Simulation summary

At the transition-state theory on optB88-vdW//r2SCAN+rVV10 level, Hf(NO3)4 adsorbed on a full inhibitor layer of bis(dimethylamino)dimethylsilane (bound by SiMe2(NMe2)2 + H* → SiC4H12N* + C2H7N; 1.7 per nm²) on amorphous HfO2 with 6.7 OH per nm² (1.19 nm² cell, gas at 10 Pa) (remark: not checked against measurements; one patch of a glass that a learned potential made; with estimated vibrations) shows a log10 of the fractional coverage of physisorbed or chemisorbed intact molecules in equilibrium with the gas at 250 °C, not counting reactions of -7.0.
According to r2SCAN+rVV10, MoO2Cl2 adsorbed on a full inhibitor layer of (dimethylamino)trimethylsilane (bound by SiMe3(NMe2) → SiC3H9* + C2H6N*; 1.2 per nm²) on W(110) with a (2×1) array of threefold-coordinated O adatoms at a coverage of 0.5 ML (simulation cell cross-section 1.70 nm²) has a shortest Cl–W distance between the molecule and the surface (Cl in the molecule, W in the surface) of 2.68 Å, a shortest O–W distance between the molecule and the surface (O in the molecule, W in the surface) of 2.05 Å, a height of the precursor Mo atom above the topmost heavy atom of the undisturbed layer of -1.2 Å and a net Bader charge on the adsorbed molecule of -1.12 e.
At the transition-state theory on rev-vdW-DF2//r2SCAN+rVV10 level, the reaction [C2H3O2]* + Ru(acac)3 → acac* + [C2H3O2]Ru(acac)2 (Ru(acac)3 = tris(acetylacetonato)ruthenium) at a full inhibitor layer of acetic acid (bound by AcOH + OH* → C2H3O2* + H2O; 3.4 per nm²), less one molecule per cell, on amorphous SiO2 surface bearing 4.1 OH groups per nm² (in-plane cell area 1.45 nm², pressure of the gas 10 Pa) (remark: not checked against measurements; crowded by its periodic images; one patch of a glass that a learned potential made; the slab has a lower form; with estimated vibrations) shows a lg(r_net / s⁻¹) per site, competing pathways excluded, T = 150 °C of -19.7, a lg(r_net / s⁻¹) per site, competing pathways excluded, T = 250 °C of -17.0 and a lg(r_net / s⁻¹) per site, competing pathways excluded, T = 350 °C of -15.0.
At the rev-vdW-DF2//r2SCAN+rVV10 level, the reaction Co(CO)3(NO) → O* + C3CoNO3* at a full inhibitor layer of butanethiol (bound by BuSH → C4H9S* + ½ H2; 5.6 per nm²) on bare TiN(100) (1.78 nm² cell) (remark: not checked against measurements; a higher saddle may lie on the way; an unconfirmed saddle; its electronic state is in doubt; the inhibitors move aside, over an unknown barrier; the reference layer relaxed to a lower form) shows an Ea from the adsorbed state of 2.94 eV.
At the transition-state theory on r2SCAN+rVV10 level, tris(acetylacetonato)iridium adsorbed on clean (0001) surface of ruthenium (simulation cell cross-section 1.57 nm²) (remark: crowded by its periodic images; the adsorbed molecule has a nearly broken bond) shows a molecular desorption activation energy from the local Arrhenius slope at 250 °C of 4.65 eV, a lg(A/s⁻¹) for desorption of the undissociated molecule, T = 250 °C of 22.9, a decadic logarithm of the molecular desorption rate constant in s⁻¹ at 150 °C of -32.6, a decadic logarithm of the molecular desorption rate constant in s⁻¹ at 250 °C of -21.9, a decadic logarithm of the molecular desorption rate constant in s⁻¹ at 350 °C of -14.8 and a decadic logarithm of the molecular desorption rate constant in s⁻¹ at 450 °C of -9.6.
At the r2SCAN+rVV10 level, the reaction C5H7N2* + H2 → IMe + H* at a full inhibitor layer of 1,3-dimethylimidazol-2-ylidene (bound by IMe → C5H7N2* + ½ H2; 3.4 per nm²) on bare Cu(111) (1.48 nm² cell) (remark: this method missed its lab check on layers' densities and losses) shows an adsorbed-product state energy with respect to the isolated reactants of -0.83 eV, a reaction energy to the fully separated products, referenced to the separated reactants of 0.51 eV, a reaction energy from the separated reactants to the separated products, with the surface annealed of 0.39 eV and a ΔE_des (gaseous product) of 1.35 eV.
According to transition-state theory on HSE06-D3(BJ)//r2SCAN+rVV10, the reaction Ru(EtCp)* + H2 → RuH(EtCp)* + H* (with that H on an atom that held the fragment) on amorphous MoO3 with 4.1 OH per nm² (a model of molybdenum's native oxide), carrying the product of O-H* + Ru(EtCp)(NC4H4) → O-Ru(EtCp)* + pyrrole (in-plane cell area 1.46 nm², pressure of the gas 10 Pa) (remark: not checked against measurements; from a constrained structure, not a true saddle; one patch of a glass that a learned potential made; the precursor's own reaction is doubtful; the product can fall back, so it assumes a further step that takes 1 s; with estimated vibrations) has a lg(r_net / s⁻¹) per site, competing pathways excluded, T = 150 °C of -4.9, a lg(r_net / s⁻¹) per site, competing pathways excluded, T = 250 °C of -5.1, a lg(r_net / s⁻¹) per site, competing pathways excluded, T = 350 °C of -5.9 and a lg(r_net / s⁻¹) per site, competing pathways excluded, T = 450 °C of -6.5.
According to transition-state theory on r2SCAN+rVV10, the reaction WOCl4 → WOCl3* + Cl* at a full inhibitor layer of aniline (bound by aniline + OH* → C6H6N* + H2O; 4.5 per nm²), less one molecule per cell, on amorphous Al2O3 surface bearing 7.2 OH groups per nm² (in-plane cell area 1.11 nm², pressure of the gas 10 Pa) (remark: not checked against measurements; from a constrained structure, not a true saddle; one patch of a glass that a learned potential made; the product can fall back, so it assumes a further step that takes 1 s; the slab has a lower form; with estimated vibrations) has a lg(r_net / s⁻¹) per site, competing pathways excluded, T = 250 °C of -26.9, a lg(r_net / s⁻¹) per site, competing pathways excluded, T = 400 °C of -24.3 and a lg(r_net / s⁻¹) per site, competing pathways excluded, T = 550 °C of -22.6.
At the transition-state theory on rev-vdW-DF2//r2SCAN+rVV10 (no better than guessing on published processes) level, the initial uptake of diethylzinc with no inhibitor on bare Mo(110) vs. a-HfO2 (6.7 OH/nm²) (P_prec = 10 Pa) (remark: this method missed its lab check on sticking probabilities; first steps on ideal surfaces, not a film's selectivity; one patch of a glass that a learned potential made; this approach missed its lab check on selectivity; uptake on Mo(110) may be too high) shows a log10 of the uptake selectivity for Mo(110) over HfO2 (ratio of rates) at 150 °C of 2.9, a log10 of the uptake selectivity for Mo(110) over HfO2 (ratio of rates) at 250 °C of 3.4 and a log10 of the uptake selectivity for Mo(110) over HfO2 (ratio of rates) at 350 °C of 3.7.
According to transition-state theory on HSE06-D3(BJ)//r2SCAN+rVV10, the reaction MoH2(PhEt)* + H2 → MoH2(H2)* + PhEt on Si(100)-(2×1), with one H on each dimer atom, carrying the product of Mo(PhEt)2 → Mo(PhEt)* + PhEt (with further changes of bonds) (in-plane cell area 1.18 nm², pressure of the gas 10 Pa) (remark: not checked against measurements; a lower path may exist; the precursor's own reaction is doubtful; the products lie above the transition state) has an Arrhenius parameter Ea for the rate constant from the adsorbed state at 250 °C of 1.78 eV, a log10(k/s⁻¹) from the adsorbed state at 250 °C of -5.8 and a log10 of the reactive uptake coefficient at 250 °C of -24.1.
At the r2SCAN+rVV10 level, the reaction MoH(C5H5)2* + H2 → MoH2(C5H5)2* + H* (with that H on an atom that held the fragment, and then MoC10H12 leaves to the gas) on β-Si3N4(0001) with 6.0 OH and 6.0 NH per nm², carrying the product of O-H* + MoCp2H2 → O-MoH(C5H5)2* + H2 (simulation cell cross-section 1.50 nm²) (remark: not checked against measurements; the slab has a lower form) shows an Ea from the adsorbed state of 1.41 eV, a transition-state energy relative to the separated reactants of 1.34 eV, an adsorbed-product state energy with respect to the isolated reactants of -0.35 eV, a reaction energy to the fully separated products, referenced to the separated reactants of 0.57 eV and a ΔE_des (gaseous product) of 0.92 eV.
According to transition-state theory on optB88-vdW//r2SCAN+rVV10, the reaction Mo(NtBu)2(NMe2)* + H2 → MoH(NtBu)(NHtBu)(NMe2)* on hydroxylated monoclinic ZrO2(-111), with 4.5 bridging OH per nm², carrying the product of O-H* + Mo(NtBu)2(NMe2)2 → O-Mo(NtBu)2(NMe2)* + HNMe2 (1.33 nm² cell, gas at 10 Pa) (remark: not checked against measurements; the product can fall back, so it assumes a further step that takes 1 s; with estimated vibrations) has a lg(r_net / s⁻¹) per site, competing pathways excluded, T = 150 °C of -18.1, a lg(r_net / s⁻¹) per site, competing pathways excluded, T = 250 °C of -15.7, a lg(r_net / s⁻¹) per site, competing pathways excluded, T = 350 °C of -15.1 and a lg(r_net / s⁻¹) per site, competing pathways excluded, T = 450 °C of -14.6.
According to transition-state theory on rev-vdW-DF2//r2SCAN+rVV10, the reaction [C6H6N]* + HfCl4 → Cl* + [C6H6N]HfCl3 at a full inhibitor layer of aniline (bound by aniline + OH* → C6H6N* + H2O; 3.3 per nm²) on hydroxylated hexagonal La2O3(0001) (10.0 OH/nm²) (in-plane cell area 1.20 nm², pressure of the gas 10 Pa) (remark: not checked against measurements; from a constrained structure, not a true saddle; in the adsorbed product the ligand only bridges to the surface; other bonds change too; the constraint may raise the top; the products lie above the transition state; the slab has a lower form; the surface has many forms, and lower ones may exist; with estimated vibrations) has a base-10 logarithm of the reverse rate coefficient in s⁻¹ at 250 °C of 4.1.
At the transition-state theory on r2SCAN+rVV10 level, bis(ethylcyclopentadienyl)ruthenium adsorbed on Mo(110) with a (2×1) array of threefold-coordinated O adatoms at a coverage of 0.5 ML (in-plane cell area 1.12 nm², pressure of the gas 10 Pa) (remark: not checked against measurements) shows a log10 of the fractional coverage of physisorbed or chemisorbed intact molecules in equilibrium with the gas at 250 °C, not counting reactions of -3.2.
At the r2SCAN+rVV10 level, the reaction O-[C3H9Si]* + HfCl4 → O-HfCl3* + [C3H9Si]Cl at a full inhibitor layer of (dimethylamino)trimethylsilane (bound by SiMe3(NMe2) + H* → SiC3H9* + C2H7N; 2.8 per nm²) on hydroxylated wurtzite ZnO(0001), with 5.6 bridging OH per nm² (1.44 nm² cell) (remark: the polar slab has an unscreened field) shows a Bader charge on the reacting O atom in the transition state of -1.34 e, a Bader charge on the reacting Si atom in the transition state of 3.00 e, a Bader charge on the reacting Hf atom in the transition state of 2.58 e and a Bader charge on the reacting Cl atom in the transition state of -0.67 e.
According to rev-vdW-DF2//r2SCAN+rVV10, the reaction N-H* + Hf(OtBu)4 → N-Hf(OtBu)3* + tBuOH (Hf(OtBu)4 = tetrakis(tert-butoxo)hafnium) on amorphous Si2N2O surface terminated with 1.7 NH2, 3.4 OH and 3.4 NH groups per nm² (simulation cell cross-section 1.18 nm²) (remark: not checked against measurements; its edge-sharing tetrahedra may be unusually reactive; one patch of a glass that a learned potential made; the slab has a lower form) has an adsorbed-product state energy with respect to the isolated reactants of -0.78 eV, a reaction energy to the fully separated products, referenced to the separated reactants of 0.03 eV, a reaction energy from the separated reactants to the separated products, with the surface annealed of -0.11 eV and a ΔE_des (gaseous product) of 0.81 eV.
According to transition-state theory on HSE06-D3(BJ)//r2SCAN+rVV10 (no better than guessing on published processes), the initial uptake of RuO4 with no inhibitor on (2×1)-reconstructed Si0.5Ge0.5(100) with every dimer atom capped by one H, versus a-SiO2 bearing 4.1 OH nm⁻² (P_prec = 10 Pa) (remark: r2SCAN+rVV10 missed its lab check on sticking probabilities; first steps on ideal surfaces, not a film's selectivity; one patch of a glass that a learned potential made; the limits are for a further step that takes 1 s or no time; the slab has a lower form; this approach missed its lab check on selectivity) has a lower bound on log10 of the ratio of the uptake rate on H-terminated SiGe to that on SiO2 at 150 °C of 13.2, a lower bound on log10 of the ratio of the uptake rate on H-terminated SiGe to that on SiO2 at 250 °C of 11.2, a lower bound on log10 of the ratio of the uptake rate on H-terminated SiGe to that on SiO2 at 350 °C of 9.7, an upper bound on log10 of the uptake rate ratio of H-terminated SiGe to SiO2 at 150 °C of 24.9, an upper bound on log10 of the uptake rate ratio of H-terminated SiGe to SiO2 at 250 °C of 22.9 and an upper bound on log10 of the uptake rate ratio of H-terminated SiGe to SiO2 at 350 °C of 21.4.
According to r2SCAN+rVV10, the reaction C4H12NSi* → CH3* + C3H9NSi* at a full inhibitor layer of bis(dimethylamino)dimethylsilane (bound by SiMe2(NMe2)2 → SiC4H12N* + C2H6N*; 1.3 per nm²) on clean (001) surface of C54-TiSi2 (simulation cell cross-section 1.57 nm²) (remark: this method missed its lab check on layers' densities and losses; the slab has a lower form) has an energy barrier of 1.02 eV.
At the transition-state theory on optB88-vdW//r2SCAN+rVV10 level, the reaction O-H* + HfCl4 → O-HfCl3* + HCl at a full inhibitor layer of trimethoxy(propyl)silane (bound by Si(nPr)(OMe)3 + H* → SiC5H13O2* + CH4O; 2.0 per nm²), less one molecule per cell, on amorphous WO3 with 4.1 OH per nm² (a model of tungsten's native oxide) (1.46 nm² cell, gas at 10 Pa) (remark: not checked against measurements; an unconfirmed saddle; one patch of a glass that a learned potential made; with estimated vibrations) shows an Arrhenius parameter Ea for the rate constant from the adsorbed state at 250 °C of 1.30 eV, a log10(k/s⁻¹) from the adsorbed state at 250 °C of 0.6 and a log10 of the reactive uptake coefficient at 250 °C of -1.8.
According to optB88-vdW//r2SCAN+rVV10, an inhibitor layer of ethanol (bound by EtOH → C2H5O* + ½ H2) on bare cubic TaN(100), distorted (1.54 nm² cell) (remark: r2SCAN+rVV10 missed its lab check on layers' densities and losses; its electronic state is in doubt) has an incremental reaction energy per molecule from 0 to 0.6 molecules per nm² of -1.92 eV.
At the r2SCAN+rVV10 level, the reaction O-H* + RuO4 → O-RuO3(OH)* on Si0.5Ge0.5(100), with OH on each dimer's Si and H on its Ge, on alternate sides of the row (1.22 nm² cell) (remark: this method missed its lab check on barriers; a lower path may exist; one random arrangement of the alloy) shows a transition-state energy relative to the separated reactants of -0.35 eV.
According to r2SCAN+rVV10, the reaction C2H5O* → C2H4 + OH* at a full inhibitor layer of ethanol (bound by EtOH + OH* → C2H5O* + H2O; 5.7 per nm²) on wurtzite-type CoO(0001) surface with a bridging OH coverage of 5.7 nm⁻² (model of the native oxide of Co) (simulation cell cross-section 1.40 nm²) (remark: this method missed its lab check on layers' densities and losses; the reference surface relaxed to a lower form) has a maximum activation energy from any minimum along the reaction path of 2.08 eV and a ΔE_des (gaseous product) of 0.92 eV.
At the transition-state theory on r2SCAN+rVV10 level, tetrakis(ethylmethylamido)hafnium adsorbed on OH-terminated disordered RuO2 layer on Ru(0001) at 3.8 OH/nm², modelling native ruthenium oxide (in-plane cell area 1.57 nm², pressure of the gas 10 Pa) (remark: not checked against measurements; a lower, reacted state exists; includes a change of the surface's moments; includes a rearrangement of the surface; one patch of a glass that a learned potential made) shows a log10 of the fractional coverage of physisorbed or chemisorbed intact molecules in equilibrium with the gas at 250 °C, not counting reactions of 0.0.